## SrCaSn [#62], N incorporated on the Sn sublattice (NSn)
r²SCAN with HSE06 band edges results
number of unpaired electrons in the +1 charge state: 0.00
number of unpaired electrons in the 0 charge state: 1

## Mg3Sb2 [P-3m1], Fe on Mg's site, site 2d at 1/3 2/3 0.37
r²SCAN+rVV10 with HSE06 band edges results
remark: further charges may be stable
number of unpaired electrons in the +1 charge state: 5
number of unpaired electrons in the 0 charge state: 4
number of unpaired electrons in the -1 charge state: 3

## pyrite-type FeSe$_2$, S incorporated on the Se sublattice (SSe)
r²SCAN with HSE06 band edges results
number of unpaired electrons in the +1 charge state: 1
number of unpaired electrons in the 0 charge state: 0.00

## InP, Ti at an interstitial site (Ti$_{\mathrm{i}}$)
r²SCAN+rVV10 with HSE06 band edges results
remark: further charges may be stable
number of unpaired electrons in the +3 charge state: 1
number of unpaired electrons in the +2 charge state: 2
number of unpaired electrons in the +1 charge state: 3

## Ca$_2$MgO$_3$ [#164], La incorporated on the Ca sublattice (LaCa)
r²SCAN with HSE06 band edges results
remark: further charges may be stable
number of unpaired electrons in the +1 charge state: 0.00
number of unpaired electrons in the 0 charge state: 1

## tetragonal Mg$_2$TiO$_4$, missing O atom (VO), Wyckoff position 8d at (0.03, 0.26, 0.75)
r²SCAN with HSE06 band edges results
remark: further charges may be stable
number of unpaired electrons in the +2 charge state: 0.00
number of unpaired electrons in the +1 charge state: 1
number of unpaired electrons in the 0 charge state: 0.00

## ferroelectric LiTaO$_3$, Li interstitial (Li$_{\mathrm{i}}$)
r²SCAN with HSE06 band edges results
remark: further charges may be stable
number of unpaired electrons in the +1 charge state: 0.00
number of unpaired electrons in the 0 charge state: 1

## AgIr(SO$_4$)$_2$ [#12], Ir interstitial (Ir$_{\mathrm{i}}$)
r²SCAN with HSE06 band edges results
remark: further charges may be stable
number of unpaired electrons in the +3 charge state: 0.00
number of unpaired electrons in the +2 charge state: 1
number of unpaired electrons in the 0 charge state: 1
number of unpaired electrons in the -1 charge state: 0.00

## SrGeTeO$_6$ [#149], N incorporated on the O sublattice (NO)
r²SCAN with HSE06 band edges results
number of unpaired electrons in the +3 charge state: 0.00
number of unpaired electrons in the +2 charge state: 1
number of unpaired electrons in the +1 charge state: 0.00
number of unpaired electrons in the 0 charge state: 1
number of unpaired electrons in the -1 charge state: 0.00

## Bi2SiO5 [Cmc21], F on O's site, site 8b at 0.25 0.49 0.22
r²SCAN with HSE06 band edges results
number of unpaired electrons in the +1 charge state: 0.00
number of unpaired electrons in the 0 charge state: 1
number of unpaired electrons in the -1 charge state: 0.00

## Sr$_6$Y$_2$Ga$_4$O$_{15}$ [#5], missing O atom (VO), multiplicity 4, Wyckoff letter c, fractional position 0.07, 0.64, 0.69
r²SCAN with HSE06 band edges results
remark: further charges may be stable; From another starting structure this defect rearranged the whole cell, so a lower form exists, its energies are upper limits, and its levels may be wrong
number of unpaired electrons in the +2 charge state: 0.00
number of unpaired electrons in the +1 charge state: 1
number of unpaired electrons in the 0 charge state: 0.00

## ordered GeTe$_{0.75}$Se$_{0.25}$ [#160], F incorporated on the Se sublattice (FSe)
r²SCAN+rVV10 with HSE06 band edges results
number of unpaired electrons in the 0 charge state: 1
number of unpaired electrons in the -1 charge state: 0.00
number of unpaired electrons in the -3 charge state: 0.00

## InSb, Fe at an interstitial site (Fe$_{\mathrm{i}}$)
r²SCAN+rVV10 with HSE06 band edges results
remark: further charges may be stable
number of unpaired electrons in the +2 charge state: 4
number of unpaired electrons in the +1 charge state: 3

## BaMg$_2$P$_2$ [#164], Cr incorporated on the Mg sublattice (CrMg)
r²SCAN+rVV10 with HSE06 band edges results
number of unpaired electrons in the +2 charge state: 2
number of unpaired electrons in the +1 charge state: 3
number of unpaired electrons in the 0 charge state: 4
number of unpaired electrons in the -1 charge state: 5

## tetragonal scheelite BiVO$_4$, Cl incorporated on the O sublattice (Cl$_{\mathrm{O}}$)
r²SCAN with HSE06 band edges results
number of unpaired electrons in the +1 charge state: 0.00
number of unpaired electrons in the 0 charge state: 1

## AgCuZnSnTe4 [I-4], Cr on Sn's site
r²SCAN+rVV10 with HSE06 band edges results
number of unpaired electrons in the 0 charge state: 2
number of unpaired electrons in the -1 charge state: 3